Boltzmann equation in r²SCAN+U run on VO(SO4) (C2), temperature: 300 finished: mean phonon Γ/ω (r2SCAN+U, 300 K) = 1.2 %, wave-like tunneling fraction of the lattice thermal conductivity at 300 K from the Boltzmann transport equation with r2SCAN+U = 9.76 %
Boltzmann equation in r²SCAN+U run on langbeinite-type Mo3Ni2Cs2O12, temperature: 300 finished: mean phonon Γ/ω (r2SCAN+U, 300 K) = 5.3 %, proportion of κ_lat carried by intermode tunnelling at 300 K calculated with r2SCAN+U = 61 %
Boltzmann equation in r²SCAN+U run on Ag2Ni3Mn3FePdAs2O24P4 (C2, No. 5), temperature: 300 finished: mean phonon Γ/ω (r2SCAN+U, 300 K) = 3.3 %, wave-like tunneling fraction of the lattice thermal conductivity at 300 K from the Boltzmann transport equation with r2SCAN+U = 40.05 %
Boltzmann equation in r²SCAN+U run on TaNi3Li3O7 (R3, No. 146), temperature: 300 finished: mean phonon Γ/ω (r2SCAN+U, 300 K) = 2.3 %
Boltzmann equation in r²SCAN+U run on GdBiTi2O7 (P21), temperature: 300 finished: mean phonon Γ/ω (r2SCAN+U, 300 K) = 4.6 %, wave-like tunneling fraction of the lattice thermal conductivity at 300 K from the Boltzmann transport equation with r2SCAN+U = 50.64 %